Q: What does TASK give for a regular Ge-Ge bond plus H near the nitrided-GeO2-on-Ge(001) interface (1.1 Å into the Ge from interface 2) (remark: one site in one model; shallow levels aren't counted; the passivant doesn't stay bonded at the defect; the defect moves or rebonds away from this site; its depth differs with its charge)?
A: The stable charge state at the Ge VBM is 1 e and the equilibrium charge state at E_F = E_C in Ge is -1 e.